DFT results

Compound  Symmetry  System  Theory  Result
tetragonal CuZn2AlSe4  I-42m  zinc antisite on the aluminum site, in the growth limit that most favours this defect  r2SCAN with HSE06 band edges  energy of formation for net charge 0 with the electron chemical potential at the VBM 1.00 eV; energy of formation for net charge -1 with the electron chemical potential at the VBM 1.11 eV
4H-silicon carbide  P63mc  pair made of a boron-on-silicon substitution and a fluorine-on-carbon substitution  DFT (r2SCAN)  binding energy (energy released on pairing) for B_{Si}^- + F_{C}^3+ ⇌ (B_{Si}–F_{C})^2+ 3.07 eV; binding energy (energy released on pairing) for B_{Si}^- + F_{C}^+ ⇌ (B_{Si}–F_{C})^0 1.78 eV
(10-1) monoclinic Ca2RhNbO6 surface  P21/c  outermost layer 2 O, subsurface O, from the bulk band edges  DFT (r2SCAN)  conduction band minimum below the vacuum level 3.61 eV
monoclinic LaSb3Te6  P21/m  promethium-on-lanthanum substitution, in the growth limit that most favours this defect  r2SCAN+rVV10 with HSE06 band edges  formation energy (EF = Eg/2) -0.08 eV